First-principles data

With PBEsol+DMFT, we obtain for W$_{3}$MoGe$_{2}$Si$_{6}$ (C2/m) a largest paramagnetic-state d-shell local moment at long times of 0.053 μ_B and a maximum instantaneous local moment of a d shell of 1.667 μ_B. With PBEsol+DMFT, we obtain for Mn$_{2}$SnS$_{6}$ (C2/m) a largest paramagnetic-state d-shell local moment at long times of 3.222 μ_B and a maximum instantaneous local moment of a d shell of 3.448 μ_B. With PBEsol+DMFT, we obtain for the neutral F self-interstitial in VB$_{2}$F$_{8}$ (C2/m) (33-atom simulation cell) a largest paramagnetic-state d-shell local moment at long times of 2.988 μ_B and a maximum instantaneous local moment of a d shell of 3.007 μ_B. Calculations on Li2CrCl4 (C2/c) with PBEsol+DMFT (remark: not the ground state) yield a largest paramagnetic-state d-shell local moment at long times of 3.956 μ_B and a maximum instantaneous local moment of a d shell of 4.006 μ_B. Calculations on neutral H in an interstitial position in SrNiSi$_{2}$ (R3m) (32-atom simulation cell) with PBEsol+DMFT yield a largest paramagnetic-state d-shell local moment at long times of 0.000 μ_B and a maximum instantaneous local moment of a d shell of 0.947 μ_B. With PBEsol+DMFT, we obtain for the Fe$_{2}$CoNi$_{3}$ (10$\bar{1}$0) surface (P$\bar{3}$m1) (4.3 Å thick layer) a largest paramagnetic-state d-shell local moment at long times of 2.601 μ_B and a maximum instantaneous local moment of a d shell of 2.782 μ_B. With PBEsol+DMFT, we obtain for the (110) surface of MnBiO4 (I41/amd) (5.1 Å film) a largest paramagnetic-state d-shell local moment at long times of 1.813 μ_B and a maximum instantaneous local moment of a d shell of 2.311 μ_B. Calculations on V$_{5}$Se$_{4}$ (I4/m) with PBEsol+DMFT yield a largest paramagnetic-state d-shell local moment at long times of 0.386 μ_B, a maximum instantaneous local moment of a d shell of 1.938 μ_B and an effective mass enhancement of 1.419.